Simulation summary

We ran DFT (r2SCAN) on YPtGa₂Al₄ (space group P4/mmm) and found that its L* is 78, its CIELAB a* is 0.00, its b* is 2 and its CIELAB chroma is 2.

When LaAg₆In₆ (space group Immm) is calculated with DFT (r2SCAN), the bulk modulus B is 78 GPa.

When MoSeBr₃ (space group P2/c) is calculated with r2SCAN+U+rVV10, the formation energy is -0.6 eV/atom.

We ran DFT (r2SCAN) on Y₂CuSi (space group P2₁/m) and found that its magnetization is 0.12 T and its spin polarization at the Fermi level is 47 %.

We ran DFT (r2SCAN) on SmNi₂P₂ (space group I4/mmm) and found that its formation energy is -1.1 eV/atom.

When Sr₂InPuO₆ (space group P2₁/c) is calculated with r2SCAN+U, the volume per atom is 15 Å^3/atom.

We ran DFT (r2SCAN) on NaF2 (space group Immm) and found that its electron effective mass is 3.10 m0.

When LiPtAl₂ (space group Fm3̄m) is calculated with DFT (r2SCAN), the average partial charge on lithium by Bader partitioning is 0.84 e, the average partial charge on platinum by Bader partitioning is -4.44 e and the average partial charge on aluminum by Bader partitioning is 1.80 e.

When PuI2F (space group R3m) is calculated with r2SCAN+rVV10, the number of electrons in occupied 6d states per Pu atom is 1.4, the plutonium 6d band centre (filled states only, valence band top at zero) is -3.59 eV, the number of electrons in occupied 5f states per Pu atom is 5.2, the plutonium 5f band centre (filled states only, valence band top at zero) is -1.03 eV, the number of electrons in occupied 5p states per I atom is 5.1 and the iodine 5p band centre (filled states only, valence band top at zero) is -2.37 eV.

We ran r2SCAN+rVV10 shifted to the HSE06 gap on RbPb₂LaCl₈ (space group Pmmm) and found that its RI (long-wavelength limit) is 1.93, its optical dielectric constant is 3.73, its real part of the complex refractive index at 589 nm is 1.99, its double refraction at long wavelengths is 0.012, its refractive-index anisotropy at 589 nm is 0.013 and its νd is 25.

We ran DFT (r2SCAN) on Ni₂N (space group P4/mmm) and found that its σ_abs/V for a small spherical nanoparticle in water at λ = 400–700 nm is 19 μm²/μm³ and its σ_abs/V for a small spherical nanoparticle in water at λ = 700–1350 nm is 7.2 μm²/μm³.

When TiTa2V2B6 (space group Cmmm) is calculated with DFT (r2SCAN), the Fermi-level density of states g(EF) in the presence of SOC is 0.19 per eV per atom and the cohesion energy calculated with SO coupling is 6.94 eV/atom.

We ran r2SCAN+rVV10 on Sr11AlSb9 (space group Iba2) and found that its energy above the ground-state hull is 0.0 meV atom⁻¹, its cohesive energy per atom is 3.62 eV/atom, its density ρ is 4.88 g cm⁻³ and its ΔHf (incl. SOC) is -1.221 eV/atom.

We ran DFT (r2SCAN) on La₂PtCu (space group P2₁/m) and found that its Fermi-level density of states g(EF) in the presence of SOC is 0.90 per eV per atom and its cohesion energy calculated with SO coupling is 4.90 eV/atom.

When C₁₀H₁₂O₂ (space group P1̄) is calculated with r2SCAN+rVV10, the energy spacing of the two uppermost valence bands is 0.11 eV.

When Ca9Y3Co4O24 (space group P1) is calculated with r2SCAN+U shifted to the HSE06 gap, the refractive index (589 nm, 29° from c) is 2.93, the real part of the refractive index at 589 nm with the electric field 21° off the b axis is 2.88 and the index of refraction at 589 nm along a principal axis tilted 35° from a is 2.91.